Simulation summary

Task: estimate the PET-OMat-S (machine-learned potential) result for Re substituting for Zn in chalcopyrite ZnGeAs2 (I-42d) (1 in 8).
Answer: substitution energy 2.7 eV

Task: estimate the r²SCAN result for a neutral vacancy on the Be sublattice (site 1 of 3) in beryllium cadmium zinc sulfide Be3CdZn3S7 (No. 160) (42-atom cell, from the pure elements).
Answer: E_form 4.6 eV

Task: estimate the HSE result for the magnesium zinc gallium oxide MgZnGa4O8 (No. 160).
Answer: theoretical largest eigenvalue gap in the neighborhood of the Fermi level 4.010 eV and theoretical energy gap between occupied and unoccupied states 4.010 eV
In experiments on Zn0.5Mg0.5Ga2O4 (alloy, spinel, Fd-3m), the optical gap is 4.75 eV (single crystal, 298 K, direct, from α² extrapolation, optical absorption).

Q: What does r2SCAN+SOC give for Ca substituting for Mg in MgYSn2 (P4/mmm) (1 in 8)?
A: The density of states N(E) averaged over approximately E_F ± 0.4 eV is 0.460 states/eV per atom.